We ran r2SCAN on Bi1 F6 Y1 (Fm3̄m) and found that its electrons per atom (filled shells, Y 4d) is 0.9, its band centre from the valence band top (filled shells, Y 4d) is -3.03 eV, its electrons per atom (filled shells, Bi 6s) is 1.9, its band centre from the valence band top (filled shells, Bi 6s) is -6.78 eV, its electrons per atom (filled shells, Bi 6p) is 0.9 and its band centre from the valence band top (filled shells, Bi 6p) is -4.07 eV.